Computed values

baddeleyite (zirconium(IV) oxide), substitutional Pd impurity at the Zr site, charge -1, spin 1/2, about C1 symmetry, nucleus: Zr with 7 O at 2.00 to 2.32 Å, 3.94 Å from the atom with the most spin; PBEsol on HSE06 geometries (remark: hardly checked against measurements for such a metal; the isotropic part is numerically unsure by about 3 MHz; the isotropic part lacks core polarization); ⁹¹Zr isotropic hyperfine coupling constant -5.04 MHz